formula	space group	system	theory	remark	result
(0001) face of β-Si₃N₄ bearing 6.0 NH₂ and 6.0 NH per 100 Å²	-	reaction N-AlEt2* + NH3 + NH3 → N-AlEt(NH2)* + C2H6 + NH3 (co-reactant's ligand exchange; following N-H* + AlEt3 → N-AlEt2* + C2H6; the grafted Al is bonded to one N and two NH2 of the surface), 1.50 nm² cell	HSE06-D3(BJ)//r2SCAN+rVV10	r2SCAN+rVV10 missed its lab check on barriers; other bonds change too	activation barrier (from the adsorbed state) 1.36 eV
amorphous oxide of In and Ga in the atomic ratio 1:2	-	O atom (bonded to 3 Ga; 2.89 Å from the defect) at an O vacancy (charge 0; the missing O was bonded to 3 Ga; nearest metals Ga at 1.5 Å, In at 2.2 Å, Ga at 2.8 Å, Ga at 2.9 Å and Ga at 3.4 Å)	LAK on r2SCAN geometries	such values missed their lab check; a learned potential made the glass	quadrupole coupling C_Q of ¹⁷O 5.02 MHz
OH⁻ + N(CH₃)₄⁺ cleavage of GeH₃-H at its Ge-H bond in water	-	3 further explicit waters, etchant at 1 mol/L, its parts already together, associative path	PBE0-D3(BJ)/SMD//B3LYP-D4	this method missed its lab check; a structure keeps a stray imaginary mode	Gibbs energy of the third transition state relative to the separated reactants (H transfer, 25 °C) 103.4 kJ/mol
all-amorphous HfO₂-on-In₃GaZn₂O₈ stack	-	O atom (bonded to 1 Zn at 1.99 Å and 3 In at 2.10 to 2.27 Å; 0.2 Å from the defect's centre; 4.1 Å into the amorphous In3GaZn2O8 from the interface) at an O vacancy (charge +2; 4.0 Å into the amorphous In3GaZn2O8 from the interface) in a stack	HSE06 ΔSCF	atoms' shifts narrowly missed their lab check; one small model of the interface; atoms move off their sites; the defect has rebonded away from its first site	core-level O 1s binding-energy shift (relative to the same atom without the defect) 1.61 eV
(2×1)-reconstructed Si(100) surface with each dimer capped by one NH₂ and one H and all NH₂ on the same side of the row	-	band of the Hf-N stretch of NH bonded to Hf and Si (one mode per cell) at the reacting site after the step N-H* + Hf(NEtMe)4 → N-Hf(NEtMe)3* + HNEtMe, 1.2 nm² cell	rev-vdW-DF2	not checked against measurements; the product may have lower forms	infrared intensity (per cell, field normal to the surface) 3.0 km/mol
monoclinic gallium oxide	-	Re_Ga center, charge +3, spin 1/2, on the Ga site with 6 O at a mean 2.00 Å, about Cs symmetry, nucleus: Ga with 4 O at 1.80 to 1.99 Å, 3.44 Å from the atom with the most spin	PBEsol on HSE06 geometries	-	quadrupole coupling eQVzz/h of ⁶⁹Ga 48.2 MHz; net spin on the atom (in its Voronoi cell) 0.000 electrons
α-alumina	-	Ir_Al center, charge +1, spin 1/2, about C3 symmetry, nucleus: Al with 6 O at 1.83 to 2.01 Å, 2.85 Å from the atom with the most spin, mean of 3 alike	DD-PBE0 on HSE06 geometries	-	quadrupole coupling eQVzz/h of ²⁷Al -2.71 MHz; net spin on the atom (in its Voronoi cell) 0.001 electrons
adsorbed CH₃OH splitting into adsorbed CH₃ and OH on Ru(101̄5) predosed with 1.8 PhEt per nm²	-	1.69 nm² cell, PhEt: ethylbenzene	RPBE//rev-vdW-DF2	not checked against measurements	reaction energy (each species adsorbed separately) -1.18 eV
amorphous In-Ga-Zn oxide (In:Ga:Zn = 3:1:1)	-	O atom (of a hydroxyl; neighbours Ga at 2.16 Å (which has 5 O), In at 2.20 Å (6 O), In at 2.20 Å (6 O); H at 0.969 Å; 0.97 Å from the defect) at an O vacancy holding two H (charge +2; as one H on metal and a hydroxyl; the missing O was bonded to 4 In; nearest metals In at 2.1 Å, In at 2.5 Å, In at 2.6 Å, In at 3.1 Å and In at 3.7 Å)	HSE06 on r2SCAN geometries	such values missed their lab check; a learned potential made the glass	quadrupole coupling C_Q of ¹⁷O -5.73 MHz; field-gradient asymmetry η 0.51
pristine MgO(100)	-	surface O atom (bonded to 5 Mg, and to Ti of the adsorbate; 0.2 Å above the adsorbate-free surface's top heavy atom) beside the adsorbed product of the step TiCl4 → TiCl3* + Cl*, coverage 0.71 per nm²	r2SCAN ΔSCF on r2SCAN+rVV10 geometries	its lab check passed, but had no case like this; the product may have lower forms	core-level O 1s binding energy (from the vacuum level of the adsorbate-free surface, calibrated to one measured line) 534.58 eV; core-level O 1s binding-energy shift (relative to the substrate's own line) 0.71 eV; initial-state part of the O 1s shift (relative to the substrate's own line) 1.37 eV; final-state (screening) part of the O 1s shift (relative to the substrate's own line) -0.66 eV
CH3NCH2CH(CH3)O adsorbed on Al/Cu-terminated θ-CuAl2(101)	-	-	rev-vdW-DF2	-	net Bader charge on the adsorbate -1.63 e; work function change on adsorption (one adsorbate per 1.41 nm²) -0.62 eV; highest harmonic wavenumber of the adsorbate 3014 cm-1
initially bare TiN(100), after adsorbing 1.4 I per nm²	-	reaction I(g) → I(surface), 0.71 nm² cell	rev-vdW-DF2//r2SCAN+rVV10	not checked against measurements	mean reaction energy (from zero up to this coverage) -2.92 eV
Au	Fm-3m	Zn on Au's site at the coherent twin boundary on (111)	r2SCAN (VASP)	-	relaxation volume (far from the fault) -3.0 Å³
single Zr adatom at a type-A step edge (square microfacet) of Al(111)	-	-	r2SCAN+rVV10	this method missed its lab check on metal adatoms; the adatom is metastable, as it's lower once it enters or rearranges the surface	adsorption energy at the step's foot, from the free atom (negative if bound) -5.295 eV
HF₂⁻-mediated Si–Ge bond breaking with NH₄⁺ participation in the SiGe model compound SiH(GeH₃)(OH)-GeH₃ in water	-	3 further explicit waters, etchant at 1 mol/L, its parts already together, associative path	PBE0-D3(BJ)/SMD//B3LYP-D4	this method missed its lab check; ωB97M-V's barriers for Ge and SiGe are far above those from measured etch rates	Gibbs energy barrier at 25 °C (largest rise from the reactants or any minimum reached first) 59.2 kJ/mol; log10 of the Eyring rate per bond in s⁻¹ (25 °C, 1 mol/L of preassociated etchant) 2.4
monoclinic hafnium oxide	-	S_O–W_Hf center, charge 0, spin 1, on the O site with 3 Hf at a mean 2.08 Å, about C1 symmetry, nucleus: Hf with 6 O at 2.03 to 2.25 Å and 1 S at 2.53 Å, 3.49 Å from the atom with the most spin	r2SCAN on HSE06 geometries	-	net spin on the atom (in its Voronoi cell) 0.012 electrons